First-principles data

formula	space group	system	method	remark	result
PbSiO4	I41/amd	(312) surface	DFT-r2SCAN	-	surface energy 0.86 J/m²
Na2Si(PO4)2	P-3	compare: mixture	PBEsol against the same mixture	-	energy in PBEsol above the mixture of its competing phases 14 meV per atom
Rb2AsP2	Fmmm	-	the study of doping limits (r2SCAN+rVV10, against HSE06's band edges)	-	n-type doping limit below the conduction-band bottom -0.29 eV; p-type doping limit above the valence-band top -0.62 eV
SnGe20Si11	I-42m	(001) facet	DFT-r2SCAN	may be polar	surface energy 1.16 J/m²
Ti3Ga2N2	P-3m1	no spin	DFT-r2SCAN	-	theoretical band gap 0.00 eV
Cs7BaSiAs7S16	P1	-	r2SCAN+rVV10	-	magnetic moment 0.00 μB per atom
La4Ir2O9	P321	-	DFT-HSE06	-	volume 14.2 Å³ per atom
Ca3Hf5Zr2N10	R-3m	-	DFT-r2SCAN	-	magnetic moment 0.00 μB per atom